Calculated properties

| formula | space group | case | theory | remark | result |
|---|---|---|---|---|---|
| (0001)-oriented SnSb2Te4 surface | R-3m | top layer Te, then Sb, from the bulk band edges | HSE06 | - | electron affinity (EA) 4.22 eV |
| InVO4 | Cmcm | - | r2SCAN with HSE06 band edges | only lower bounds | p-type doping limit above the VBM 1.44 eV; depth of the n-type pinning level below E_C 0.12 eV |
| V0.25Cr0.75O2 | Pmma | random alloy | r2SCAN+U | The cell didn't keep the structure that is given, since the atoms of one kind of site moved 0.10 Å together, so its values are those of a distorted form | formation energy -2.19 eV atom⁻¹ |
| MnPdTe2 | R3m | - | r2SCAN+rVV10 | - | DOS(E_F) (with SOC) 0.42 per eV per atom |
| Na2PtH6 | Fm-3m | vacancy on the platinum sublattice, in equilibrium with the competing phases the host would decompose into | r2SCAN with HSE06 band edges | - | formation energy ΔE_f with the Fermi level at the center of the bandgap 1.01 eV |
| β-Si3N4 | - | interstitial calcium diffusion, charge state +2 | CCSD(T) embedded in RPA+ | this method missed its lab check | ΔE_m ([0 0 1] direction) 0.14 eV |
| AsP | C2/m | - | r2SCAN+rVV10 | - | d_NN(P–P) 2.22 Å; shortest As–P bond length 2.35 Å |
| rock-salt CaO | Fm-3m | lithium on the calcium site | r2SCAN with HSE06 band edges | further charges may be stable | emission FWHM at 300 K for electron capture in charge state 0 0.58 eV |
| HfZr3O8 | P1 | aluminum on the hafnium site | DD-RSH-CAM | - | transition level (+1/-1) above E_v 2.08 eV; transition level (+1/-1) below E_c 4.47 eV |
| BiCuPtS3 | P212121 | (001) surface, ending in Cu over 2 S | r²SCAN | - | vertical relaxation of surface copper (negative towards the centre of the slab) -0.53 Å |
| Sr2ZnBiP | P21/m | bismuth antisite on the phosphorus site, Δμ at the growth limit of lowest defect ΔH_f | r2SCAN+rVV10 with HSE06 band edges | - | formation energy ΔE_f with the Fermi level at the center of the bandgap 0.99 eV |
| alpha-Al2O3 | R-3c | Hf on Al's site next to Mg on Al's site | r²SCAN | - | pairing energy (isolated defects minus complex) for Hf_Al^{+1} + Mg_Al^{-1} → (Hf_Al-Mg_Al)^{0} 0.58 eV; pairing energy (isolated defects minus complex) for Hf_Al^{0} + Mg_Al^{-1} → (Hf_Al-Mg_Al)^{-1} 0.11 eV; pairing energy (isolated defects minus complex) for Hf_Al^{-1} + Mg_Al^{-1} → (Hf_Al-Mg_Al)^{-2} -0.14 eV |
| LiSrBi | Pnma | (100) surface, ending in half a plane of Sr over Li, Bi, Bi, Li, 2 Sr and Li, from the bulk band edges | r2SCAN+rVV10 | - | ionisation energy 1.81 eV |
| brannerite-type CdV2O6 | C2/m | cadmium antisite on the vanadium site, Δμ at the growth limit of lowest defect ΔH_f | r2SCAN with HSE06 band edges | - | E_form at the VBM (q = +1) 4.64 eV; E_form at the VBM (q = 0) 5.05 eV; E_form at the VBM (q = -1) 7.08 eV; E_form at the VBM (q = -2) 9.38 eV; E_form at the VBM (q = -3) 11.38 eV |
| AgMgAsO4 | I-4 | lithium on the magnesium site | r2SCAN with HSE06 band edges | further charges may be stable | emission FWHM at 300 K for electron capture in charge state 0 0.62 eV |
| C14H20Br3IN2 | C2/c | neutral C vacancy, site 8f at 0.19 0.31 0.07, C-rich | r2SCAN+rVV10 | - | energy of formation 0.44 eV |